Calculated properties

- clean Ge(001)-2×1, reaction SiH2Cl2(g) → SiHCl2* + H* (dissociative adsorption; SiHCl2 goes to the Sn atom and H to the Ge atom) at neighbouring atoms of two dimers in one row (bare Ge and bare Sn), 2.56 nm² cell: r2SCAN+rVV10 R(Si-Sn) in the transition-state geometry, new bond 2.91 Å, R(H-Ge) in the transition-state geometry, new bond 1.81 Å, transition-state interatomic distance of the Si–H bond broken in the reaction 1.67 Å, lower bound on ν_imag at the transition state 104 cm⁻¹